Simulation summary

crystal; system; method; remark; Bader partial charge q of the N reaction center in the transition state [e]; Bader partial charge q of the H reaction center in the transition state [e]; Bader partial charge q of the Si reaction center in the transition state [e]; Bader partial charge q of the Cl reaction center in the transition state [e]
β-Si3N4(0001) with 6.0 NH2 and 6.0 NH per nm²; "reaction Si-N-H* + Si2Cl6 → Si-N-Si(SiCl3)Cl2* + HCl (next cycle's ligand exchange; following N-H* + SiCl4 → N-SiCl3* + HCl and then N-SiCl3* + NH3 → N-SiCl2(NH2)* + HCl and then N-SiCl2(NH2)* + NH3 → N-SiCl(NH2)2* + HCl and then N-SiCl(NH2)2* + NH3 → N-Si(NH2)3* + HCl; the grafted Si is bonded to one NH of the surface; SiCl3 = trichlorosilyl), 1.50 nm² cell"; r2SCAN+rVV10; charges from the smooth valence density; -1.92; 0.43; 2.29; -0.59